DFT results

crystal	symmetry	system	method	result	experiment
ScAgSeTe	No. 166	-	DFT (r2SCAN)	cell parameter a 4.432 Å; c lattice constant 35.05 Å; volumetric mass density 6.003 g/cm3; average nearest-neighbor distance 2.763 Å; minimum first-shell distance around Se 2.676 Å; largest Se–ligand distance in the first coordination shell 2.840 Å	-
CsLiHgTe2	Cmme	-	DFT (r2SCAN)	cell parameter a 6.728 Å; lattice parameter b 15.91 Å; c lattice constant 6.932 Å; volumetric mass density 5.333 g/cm3; average nearest-neighbor distance 2.963 Å; Cs–neighbour distance averaged over the 16 closest atoms 4.323 Å	-
Cs5HBr3F	No. 8	-	DFT (r2SCAN)	cell parameter a 16.30 Å; lattice parameter b 4.775 Å; c lattice constant 12.01 Å; volumetric mass density 3.744 g/cm3; average nearest-neighbor distance 3.255 Å; cell angle beta (conventional cell) 118.7 °	-
Nb3W2Mo	No. 38	-	DFT (r2SCAN)	cell parameter a 4.543 Å; lattice parameter b 4.573 Å; c lattice constant 9.650 Å; volumetric mass density 12.30 g/cm3; average nearest-neighbor distance 2.780 Å	-
CdZn5S4Se2	No. 156	-	DFT (r2SCAN)	cell parameter a 3.924 Å; c lattice constant 19.36 Å; volumetric mass density 4.666 g/cm3; average nearest-neighbor distance 2.363 Å	-
AlB2N3	No. 115	+0.5% biaxial strain in the (001) plane	hybrid DFT (HSE06)	cell parameter a 2.713 Å; c lattice constant 11.81 Å; volumetric mass density 3.464 g/cm3; average nearest-neighbor distance 1.661 Å; minimum first-shell distance around Al 1.811 Å; largest Al–ligand distance in the first coordination shell 1.821 Å	-
InMnO3	No. 194	at 3 GPa	DFT (r2SCAN)	cell parameter a 3.383 Å; c lattice constant 11.59 Å; volumetric mass density 6.297 g/cm3; average nearest-neighbor distance 1.972 Å; mean bond length between the Mn site and its 5 nearest neighbours 1.935 Å	-
TiRh2	No. 65	-0.5% biaxial strain in the (001) plane	DFT (r2SCAN)	cell parameter a 3.824 Å; lattice parameter b 11.86 Å; c lattice constant 3.746 Å; volumetric mass density 9.917 g/cm3; average nearest-neighbor distance 2.637 Å; minimum first-shell distance around Rh 2.607 Å	-
GaAl2BP4	P3m1	-	DFT (PBEsol)	cell parameter a 3.680 Å; c lattice constant 12.34 Å; volumetric mass density 2.966 g/cm3; average nearest-neighbor distance 2.212 Å; minimum first-shell distance around P 1.981 Å; largest P–ligand distance in the first coordination shell 2.381 Å	-
In3GaSe3S	Cm	at 6 GPa	r2SCAN+D3(BJ)	cell parameter a 15.64 Å; lattice parameter b 3.783 Å; c lattice constant 6.562 Å; volumetric mass density 5.896 g/cm3; average nearest-neighbor distance 2.477 Å; minimum first-shell distance around Ga 2.405 Å	-
C11b Cr2Al	No. 139	-	DFT (r2SCAN)	cell parameter a 2.929 Å; c lattice constant 8.638 Å; volumetric mass density 5.869 g/cm3; average nearest-neighbor distance 2.443 Å; minimum first-shell distance around Cr 2.356 Å; largest Cr–ligand distance in the first coordination shell 2.356 Å	a = 3.004, c = 8.648 Å (tetragonal), density = 5.633 g/cm³ (X-ray)
Ti3NiPd2Ge3	No. 38	+3% uniaxial strain along [100]	DFT (r2SCAN)	cell parameter a 3.838 Å; lattice parameter b 11.22 Å; c lattice constant 6.303 Å; volumetric mass density 7.747 g/cm3; average nearest-neighbor distance 2.479 Å; minimum first-shell distance around Pd 2.466 Å	-